First-principles data

Formula; Space group; System; Functional; Remark; Result
the reaction NH3* + Cl* → NH2* + HCl* on Rh(111) precovered with 4.0 Cl per nm²; -; 1.01 nm² cell; harmonic transition-state theory on rev-vdW-DF2; "this method missed its lab check on clean surfaces' barriers; only an estimate, as no saddle converged"; "base-10 logarithm of the per-site forward rate constant in s⁻¹ at 200 °C and unit coverages -3.3; base-10 logarithm of the per-site forward rate constant in s⁻¹ at 300 °C and unit coverages -0.5; base-10 logarithm of the per-site forward rate constant in s⁻¹ at 400 °C and unit coverages 1.5"
antiferrodistortive SrTiO₃; -; substitutional Cu on the Ti site, charge -2, spin 1/2, about C1 symmetry, nucleus: O with 2 Ti at 1.93 to 2.03 Å and 2 Sr at 2.67 to 2.69 Å, 5.86 Å from the atom with the most spin; r²SCAN on HSE06 geometries; "some of the distortion may be the host's own; in a test radical the isotropic part was over 25% off the all-electron value"; "isotropic part of the ¹⁷O hyperfine tensor -4.02 MHz; anisotropic ¹⁷O hyperfine coupling constant b (A∥ = a + 2b) -0.93 MHz"
an O vacancy in amorphous In-Ga-Zn oxide (In:Ga:Zn = 4:1:1); -; 174-atom sample no. 2; HSE06 (relaxed in HSE06) + transition-state theory with r²SCAN prefactors; "a learned potential made the glass; not checked against measurements; the highest saddle's energy is only estimated; corrected for the glass's own relaxation"; "log10 of the defect diffusivity in cm²/s, charge +2, 100 °C -21.8; log10 of the defect diffusivity in cm²/s, charge +2, 200 °C -17.5; log10 of the defect diffusivity in cm²/s, charge +2, 300 °C -14.7; log10 of the defect diffusivity in cm²/s, charge +2, 400 °C -12.8"
cleavage of CH₃C(CH₂)NCHCNC* into CH₃C(CH₂)NCHC* and CN* on δ-Ni₂Si(100) terminated by Ni (axis convention b < a < c); -; -; rev-vdW-DF2; this method missed its lab check; activation barrier relative to the adsorbed reactant 0.87 eV
O vacancy near the interface of the (001) face of monoclinic HfO₂ on amorphous SiO₂; -; at a depth of 4.8 Å in amorphous SiO₂ from interface 1, 2-fold coordinated by Si; TASK; "one site in one model; the same calculation in HSE06 missed its lab check"; defect level (+2/0) measured from the valence band edge of monoclinic HfO₂ 0.96 eV
gas-phase reaction YCl3(C2H4) → YCl3 + C2H4; -; -; a collision-limit estimate on ωB97M(2)//PBE0-D3(BJ); not checked against measurements; "upper bound on log10(k∞/s⁻¹) at 200 °C 8.0; upper bound on log10(k∞/s⁻¹) at 300 °C 9.5; upper bound on log10(k∞/s⁻¹) at 400 °C 10.5"
gas-phase DEA reaction VOF₃ + e⁻ → VOF₂⁻ + F; -; -; ωB97M-V//ωB97X-D3(BJ); "not checked against measurements; unsure, as CCSD(T) disagrees"; 0 K thermochemical threshold energy 2.48 eV
dimerized Si(100) (2×1) with a monolayer of H, one on each dimer atom; -; "surface Si atom (bonded to H and 2 Si, and to C of the adsorbate; 0.1 Å above the adsorbate-free surface's top heavy atom) beside reacted acetic acid (inserted into a surface Si-Si bond), adsorbed at an areal density of 0.85/nm²"; HSE06 ΔSCF on r²SCAN+rVV10 geometries; other products may be lower; "Si 2p3/2 XPS binding energy referred to the vacuum level of the surface before adsorption and calibrated to a single measured peak 104.37 eV; silicon 2p3/2 core-electron binding energy shift (ΔCEBE) from the same level in the substrate 0.46 eV"
amorphous Al2O3 with 7.2 OH per nm²; -; "C atom (bonded to 3 H and Al; one of 2 alike) of intact adsorbed AlMe2(OiPr), coverage 0.90 per nm²"; HSE06 ΔSCF on r²SCAN+rVV10 geometries; "not checked against measurements; one small patch, and a learned potential made the glass; the surface is metastable, as it has a lower form; a bond of the surface opens"; ΔBE(C 1s) vs. C bonded to 3 H and Al in AlMe2(OiPr)(g) -1.38 eV
zinc-blende GaAs; F-43m; V on Ga's site, neutral, 2 unpaired electrons; r2SCAN; -; isotropic on-site force constant of V 11.8 eV/Å²
the aqueous conversion of [WO3(C6H4O2)(H2O)]²⁻ (distorted octahedral, singlet, ligand bound by 2 phenolic O) to [WO3(C6H4O2)]²⁻ (trigonal bipyramidal, singlet, ligand bound by 2 phenolic O); -; "balanced by liquid water; ligand, in any protonation state: catecholate"; ωB97M-V/SMD//B3LYP-D4 with no outer waters; not checked against measurements; change in standard Gibbs free energy at 25 °C -8.4 kJ/mol
(101̄4)-oriented NiCl₂ surface; -; top Ni atom (originally bonded to 5 Cl) carrying 1 OH (the surface has 1 Cl fewer), simulation cell with a 1.44 nm² cross-section parallel to the surface; r²SCAN+rVV10; -; "Ni Bader charge 1.16 e; total Bader charge of the ligands -0.60 e; outward relaxation of the Ni atom -0.18 Å; bond length from the Ni atom to its nearest bonded surface atom 2.31 Å; no. of Ni-surface bonds left 4"
amorphous phase of InGaZnO₄ (270 K/ps quench); -; "O atom (bonded to 2 In and 2 Zn; 3.12 Å from the defect) at an O vacancy (charge 0; the missing O was bonded to 1 In and 2 Zn; nearest metals Zn at 1.4 Å, In at 1.7 Å, Zn at 1.8 Å, In at 3.2 Å and Zn at 3.5 Å)"; r2SCAN; "not checked against measurements; a learned potential made the glass; the structure isn't a minimum in HSE06; with the core hole its sign may differ"; "O 1s XPS binding energy shift (initial-state approximation) referenced to the mean of all O sites in the defect-free film -0.19 eV; initial-state ΔBE(O 1s) vs. the same atom without the defect 0.04 eV"
Ge; -; He interstitial defect, in the most stable geometry along its diffusion pathway; PBEsol; the same calculation in r2SCAN missed its lab check; relaxation volume ΔV_rel of the 0 charge state 4.4 Å3
amorphous multicomponent oxide with In, Ga and Zn cations in a mole ratio of 2:1:3; -; O atom (bonded to 1 In and 3 Zn at 1.90 to 2.18 Å), non-defective cell, melt-quench realization 1; HSE06 on r²SCAN geometries; "such values missed their lab check; a learned potential made the glass"; C_Q (e²qQ/h) of ¹⁷O 3.17 MHz
rock-salt SnAs; Fm-3m; r2SCAN structure; PBEsol; -; ρλ at constant λ 9.45 ×10⁻¹⁶ Ω m²